First-principles data

compound  symmetry  system  functional  remark  result
monoclinic HfO2  P21/c  complex formed by a substitutional calcium impurity at the hafnium site and fluorine in an interstitial position, net spin 1 μB at charge -2 and 0 μB at charge -3, in a metastable form at charge -3  r2SCAN + one-dimensional multiphonon theory with HSE06 coupling  one charge is never the lowest (negative U); the host also self-traps holes; from an extrapolated curve; other routes probably dominate; near or past the s-wave limit, so it only shows fast capture; depends on where the coupling is taken; such values missed their lab check badly, and real capture can be far faster  σp (direct multiphonon, 300 K, q = -3) 1.7e-13 cm²
θ-Al2O3  C2/m  substitutional fluorine impurity at the oxygen site, on the O site with 3 Al neighbours at a mean 1.79 Å, net spin 1 μB at charge 0 and 0 μB at charge -1, in a metastable form at charge -1  HISS + one-dimensional multiphonon theory with HSE06 coupling  one charge is never the lowest (negative U); such values missed their lab check badly, and real capture can be far faster  direct multiphonon-emission cross section for conduction-band electron capture at 300 K, q = 0 1.5e-14 cm²
Si-I  -  complex formed by substitutional zinc and sodium in an interstitial position, net spin 1 μB at charge 0 and 0 μB at charge -1  DD-r2SCAN + one-dimensional multiphonon theory with HSE06 coupling  from an extrapolated curve; other routes probably dominate; such values missed their lab check badly, and real capture can be far faster  direct multiphonon-emission cross section for conduction-band electron capture at 300 K, q = 0 6.6e-21 cm²
4H-SiC  P63mc  complex formed by a substitutional boron impurity at the carbon site and hydrogen in an interstitial position, on the quasi-cubic site of C, net spin 1 μB at charge -1 and 0 μB at charge -2  r2SCAN + one-dimensional multiphonon theory with HSE06 coupling  one charge is never the lowest (negative U); the pair isn't bound at some charges; one vibration describes it poorly; such values missed their lab check badly, and real capture can be far faster  direct multiphonon-emission cross section for conduction-band electron capture at 300 K, q = -1 1.2e-19 cm²
wurtzite GaN  P63mc  Mg on Ga's site next to a vacancy of Ga, net spin 1 μB at charge +1 and 0 μB at charge 0  r2SCAN + one-dimensional multiphonon theory with HSE06 coupling  the spin is unsure; from an extrapolated curve; such values missed their lab check badly, and real capture can be far faster  σp (direct multiphonon, 300 K, q = 0) 5.8e-15 cm²
zincite (ZnO)  -  substitutional molybdenum impurity at the zinc site, net spin 1 μB at charge +3 and 2 μB at charge +2  HSE06 + one-dimensional multiphonon theory  from an extrapolated curve; other routes probably dominate; such values missed their lab check badly, and real capture can be far faster  direct multiphonon-emission cross section for conduction-band electron capture at 300 K, q = +3 1.6e-15 cm²; direct multiphonon-emission cross section for conduction-band electron capture at 150 K, q = +3 2.5e-15 cm²; direct multiphonon-emission cross section for conduction-band electron capture at 450 K, q = +3 1.3e-15 cm²; nonradiative electron capture coefficient at 300 K, direct multiphonon emission, for a center initially in charge state +3 3.8e-08 cm³/s; local Arrhenius activation energy of the electron-capture cross-section σn at about 300 K, trap charge +3 before capture -0.01 eV
beta-Ga2O3  C2/m  complex formed by a substitutional carbon impurity at the oxygen site and a missing oxygen atom, on the O site with 3 Ga neighbours at a mean 1.91 Å and the O site with 4 Ga neighbours at a mean 2.01 Å, net spin 0 μB at charge 0 and 1 μB at charge -1  HSE06 + one-dimensional multiphonon theory  one charge is never the lowest (negative U); one vibration describes it poorly; such values missed their lab check badly, and real capture can be far faster  direct multiphonon-emission cross section for conduction-band electron capture at 300 K, q = 0 2.3e-22 cm²; direct multiphonon-emission cross section for conduction-band electron capture at 450 K, q = 0 1.2e-19 cm²; nonradiative electron capture coefficient at 300 K, direct multiphonon emission, for a center initially in charge state 0 5.2e-15 cm³/s; local Arrhenius activation energy of the electron-capture cross-section σn at about 300 K, trap charge 0 before capture 0.48 eV
hexagonal La2O3  P-3m1  interstitial O, net spin 1 μB at charge -1 and 0 μB at charge -2  DD-r2SCAN + one-dimensional multiphonon theory with HSE06 coupling  one charge is never the lowest (negative U); the carrier changes its orbital on the way; the host also self-traps holes; from an extrapolated curve; depends on where the coupling is taken; such values missed their lab check badly, and real capture can be far faster  σp (direct multiphonon, 300 K, q = -2) 4.2e-16 cm²